At the r2SCAN+U level, CoSO4 (Cmcm) (remark: without LO-TO splitting) shows a top zone-centre optical mode of 1233 cm⁻¹.
At the r2SCAN + SOC level, MgSnN2 (Pna21) shows an intrinsic S_aa(900 K) of -766 uV/K, an undoped thermopower at 900 K with ∇T along b of -799 uV/K and a Seebeck tensor component S_cc at 900 K without doping of -638 uV/K.
At the r2SCAN+rVV10 level, InSb2S4Cl (C2/m) (at 300 kelvin) shows a median v_g of heat-carrying phonons along the direction of lowest κ of 1.4 km/s and a median lifetime of phonons carrying heat along the worst-conducting direction of 18 ps.
According to HSE06 + SOC, electrons as charge carriers in AgInGeSe4 (I-4) has a thermopower S with 1e+18 carriers/cm³ at 600 K of -381 uV/K, a thermopower S with 1e+19 carriers/cm³ at 600 K of -194 uV/K and a thermopower S with 1e+20 carriers/cm³ at 600 K of -66 uV/K.